Simulation summary

Within DFT (r2SCAN), the neutral Sb vacancy (V_Sb) in YPtSb (yttrium platinum antimonide) [F-43m] (Sb-rich limit) (remark: ends as Pt on Sb's site beside a vacancy of Pt) is found to have a formation enthalpy of 3.5 eV.

Within r2SCAN with HSE06 band edges, interstitial Sn in SnTa2O6 [C2/c] (in the growth that favours it most) (remark: further charges may be stable) is found to have an energy of defect formation with the Fermi level at the gap centre of 2.50 eV.

Within r2SCAN+rVV10 with HSE06 band edges, a S interstitial (S_i) in BaSnS3 [Pnma] is found to have a charge-state transition level (2+/1+) referenced to the VBM of 0.29 eV, a charge-state transition level (2+/1+) under the CBM of 1.40 eV, a charge-state transition level (1+/0) referenced to the VBM of 0.88 eV and a charge-state transition level (1+/0) under the CBM of 0.81 eV.

Within DFT (r2SCAN), the (101) surface of Zn3TeS2 [Cc] (ending in Zn over ZnTeS2, from the bulk band edges) is found to have a CBM depth below vacuum of 3.7 eV.

F incorporated on the O sublattice (F_O) in Ruddlesden–Popper Sr3Ti2O7 (atomic position 4e: 0, 0, 0.31) was studied in hybrid DFT (HSE06), where its charge-state transition level (1+/0) referenced to the VBM equals 3.46 eV and its charge-state transition level (1+/0) under the CBM equals 0.00 eV.

ordered TiGe0.5Si0.5(111) surface [Amm2] (Ge termination above Ti) was studied in DFT (r2SCAN), where its E_vac − EF equals 4.4 eV.

Within DFT (r2SCAN), Al2SiO5(101) surface [Pnnm] (O termination above O and AlSi) is found to have a surface energy per unit area of 1.3 J m-2.

Within DFT (r2SCAN), the (111) surface of rock-salt ZrN [Fm-3m] (ending in half a plane of Zr over N) is found to have an outward relaxation of surface Zr atoms relative to the slab center of -0.25 angstrom.

Li incorporated on the Ca sublattice (Li_Ca) in brownmillerite-type C2A was studied in DD-RSH-CAM (remark: further charges may be stable), where its zero-phonon energy for electron capture at a centre of charge 0 equals 5.32 eV, its relaxation energy for electron capture in charge state 0 equals 1.59 eV, its mean phonon energy Eph for capture of an electron by the 0 charge state equals 69 meV, its lower bound to the Huang-Rhys S factor for electron capture at a centre in charge state 0 equals 23.0, its classical barrier for electron capture by multiphonon emission at a center of charge 0 equals 2.19 eV and its vertical emission energy for radiative electron capture by the 0 state equals 3.73 eV.

Within DFT (r2SCAN), the (001) surface of Sr2Pd3CuSn4 [P-4m2] (ending in half a plane of Sr over Pd) is found to have an E_vac − EF of 2.4 eV.

Within r2SCAN with HSE06 band edges, ScInO3 [R-3] is found to have a Fermi-level limit for hole doping measured upward from the top of the valence band of 0.93 eV and an n-type doping limit below the CBM of 0.35 eV.

A Zn-on-Ti antisite defect (Zn_Ti) in ZnTi(BO3)2 [P21/c] (under the most favorable growth conditions for the defect) was studied in r2SCAN with HSE06 band edges (remark: further charges may be stable), where its defect formation energy at the valence band maximum (q = -1) equals 4.64 eV and its defect formation energy at the valence band maximum (q = -2) equals 6.34 eV.

Sc on Hf's site next to Si on Hf's site in HfZrO4 [Pc] (an ordered alloy) was studied in PBE0 (remark: some electrons of Sc_Hf–Si_Hf(-2) may be the host's own), where its charge-state transition level (1−/2−) referenced to the VBM equals 5.35 eV.

Within r2SCAN with HSE06 band edges, S incorporated on the N sublattice (S_N) in CaCN2 (calcium carbodiimide) [R-3m] (under the most favorable growth conditions for the defect) is found to have an energy of defect formation with the Fermi level at the gap centre of 4.21 eV.

La6N3SeS2(100) surface [C2/m] (La termination above NS) was studied in DFT (r2SCAN), where its surface energy per unit area equals 0.7 J m-2.

Within DFT (r2SCAN), BaAlGe(10-11) surface [P-6m2] (Ge termination above Ba) is found to have an E_vac − EF of 3.2 eV.